Simulation summary

GGA-PBEsol gives Li8HfO6 (space group R-3) (+1.5% biaxial strain in the (0001) plane) a strain-induced change in total energy of 2.483 meV/atom and a half-trace of the in-plane stress tensor (compression negative) of 2.980 GPa. GGA-PBE predicts that ordered Si$_{1.5}$Ge$_{1.5}$N$_{4}$ (space group Pm, #6) (-2.25% biaxial strain in (001), no Poisson relaxation) (remark: doubtful: it includes the strain energy of another functional's geometry) has a strain-induced change in total energy of 36.10 meV/atom. r²SCAN+rVV10 gives ordered Sn$_{0.5}$Ge$_{0.5}$O (space group P4/nmm, #129) (+4.5% biaxial strain in (001), no Poisson relaxation) a strain-induced change in total energy of 39.29 meV/atom and a half-trace of the in-plane stress tensor (compression negative) of 8.489 GPa. Stillinger-Weber (force field) gives 10H-zinc(II) sulfide (+1.2% strain applied along the [0001] axis) a strain-induced change in total energy of 0.570 meV/atom and a uniaxial normal stress (compression negative) of 0.756 GPa. non-SCC DFTB (tight binding) gives alpha-quartz silicon dioxide (+1.6% biaxial strain in (0001), no Poisson relaxation) a strain-induced change in total energy of 1.445 meV/atom and a half-trace of the in-plane stress tensor (compression negative) of 1.165 GPa. r²SCAN predicts that MnB2 (space group P6/mmm) (-1.2% biaxial strain in the (11-20) plane) (remark: not the ground state; doubtful) has a strain-induced change in total energy of 2.498 meV/atom and a half-trace of the in-plane stress tensor (compression negative) of -3.820 GPa. PET-OMat-S (machine-learned potential) gives Ta$_{2}$MoCo$_{9}$ (space group R$\bar{3}$m, #166) (-0.8% strain applied along the [0001] axis) a strain-induced change in total energy of 0.851 meV/atom and a uniaxial normal stress (compression negative) of -2.934 GPa. GFN1-xTB (tight binding) predicts that RuCoNi$_{2}$Si$_{8}$ (space group R$\bar{3}$m, #166) (+3.6% (11$\bar{2}$0) biaxial strain) has a strain-induced change in total energy of 13.84 meV/atom and a half-trace of the in-plane stress tensor (compression negative) of 3.725 GPa. PET-OMat-S+D3(BJ) (machine-learned potential) predicts that 2H-WSSe (space group P63mc) (+5.4% shear strain between [0001] and [11-20]) has a strain-induced change in total energy of 2.345 meV/atom and a τ$_{shear}$ of 0.658 GPa. GGA-PBEsol gives Ti$_{2}$ZrSnO$_{8}$ (space group I$\bar{4}$, #82) (-2.4% strain applied along the [001] axis) a strain-induced change in total energy of 4.717 meV/atom and a uniaxial normal stress (compression negative) of -5.679 GPa. GGA-PBE gives PbSnSTe (space group Pmm2, #25) (+1% (001) biaxial strain) a strain-induced change in total energy of 1.545 meV/atom and a half-trace of the in-plane stress tensor (compression negative) of 0.751 GPa. PET-MAD-S 1.6 (machine-learned potential) predicts that HfSiC$_{2}$ (space group P6$_{3}$mc, #186) (-0.8% (0001) biaxial strain) has a strain-induced change in total energy of 1.757 meV/atom and a half-trace of the in-plane stress tensor (compression negative) of -2.718 GPa. PET-OMat-S (machine-learned potential) gives ordered Si$_{0.5}$Ge$_{2.5}$N$_{4}$ (space group Cc, #9) (-2.4% biaxial strain in (001), no Poisson relaxation) a strain-induced change in total energy of 19.30 meV/atom and a half-trace of the in-plane stress tensor (compression negative) of -10.78 GPa. PET-MAD-S 1.6+D3(BJ) (machine-learned potential) predicts that ordered Ga$_{0.5}$Al$_{0.5}$N (space group P3m1, #156) (+1.6% (0001) biaxial strain) has a strain-induced change in total energy of 7.416 meV/atom and a half-trace of the in-plane stress tensor (compression negative) of 6.706 GPa. PET-OMat-S (machine-learned potential) gives Cu$_{3}$Al$_{2}$ (space group C2/m, #12) (+0.5% (001) biaxial strain) a strain-induced change in total energy of 0.168 meV/atom and a half-trace of the in-plane stress tensor (compression negative) of 0.391 GPa. MACE-MPA-0 (machine-learned potential) predicts that Li$_{2}$TaVO$_{6}$ (space group R3, #146) (+2% strain applied along the [0001] axis) has a strain-induced change in total energy of 2.266 meV/atom and a uniaxial normal stress (compression negative) of 3.515 GPa.